We ran r2SCAN+rVV10 on ZrSnSe3 in Pnma and found that its effective mass of electrons is 0.73 m0.
When C20H16Cl4 in P-1 is calculated with r2SCAN+rVV10, the effective mass of electrons is 7.50 m0.
We ran r2SCAN meta-GGA on PbCuF6 in P-1 and found that its effective mass of electrons is 1.70 m0.
When Fr2NaScCl6 in Fm-3m is calculated with r2SCAN+rVV10, the effective mass of electrons is 4.30 m0.
When Ca2ScSbO6 in C2/m is calculated with r2SCAN meta-GGA, the effective mass of electrons is 0.66 m0.
We ran r2SCAN+U+rVV10 on MoF4 in Fmmm and found that its effective mass of electrons is 6.70 m0.
When Ba3Yb2O5Te in P4/mmm is calculated with r2SCAN meta-GGA, the effective mass of electrons is 14.00 m0.
We ran r2SCAN+rVV10 on Rb2S2 in Immm and found that its effective mass of electrons is 0.70 m0.
We ran r2SCAN+rVV10 on Cs3Br2F in Cmcm and found that its effective mass of electrons is 0.46 m0.
We ran r2SCAN+U+rVV10 on SrAg2MnCl6 in R-3 and found that its effective mass of electrons is 0.40 m0.
When NaLuRuH6 in F-43m is calculated with r2SCAN meta-GGA, the effective mass of electrons is 0.67 m0.
When Ca4DyO(BO3)3 in Cm is calculated with r2SCAN meta-GGA, the effective mass of electrons is 0.67 m0.